When the La-Cu-Ga compound LaCu4Ga [F-43m, #216] is calculated with r²SCAN, the E_f is -0.20 eV/atom.